First-principles data

crystal  method  remark  hafnium–nitrogen bond length in the adsorbate [Å]  nitrogen–hydrogen bond length in the adsorbate [Å]
adsorbed Hf(HI)(NH)I$_3$ on Hf/N-terminated HfN(100)  rev-vdW-DF2  the program warned about an electronic state; some starts fell apart, so it may be short-lived  1.98  1.02